Computed values

| formula | symmetry | case | functional | remark | result |
|---|---|---|---|---|---|
| titanium platinum silicide (TiPtSi) | Pnma | (010) surface plane, thickness t = 3.8 Å | HSEsol | - | calculated band gap 0.21 eV |
| Ba5Al5Pb intermetallic | P-6m2 | La_Ba defect (5-fold site), 1 of 15 replaced | vdW-DF-cx | doubtful: it includes the strain energy of another functional's geometry | substitution energy 0.00 eV |
| cesium rubidium tin iodide (CsRbSnI6) | F-43m | - | r2SCANh | - | calculated band gap 0.72 eV |
| tantalum nitride (TaN) | P-62m | (10-10) surface plane, thickness t = 7.5 Å | DFT-PBEsol | - | surface energy 3.00 J/m2 |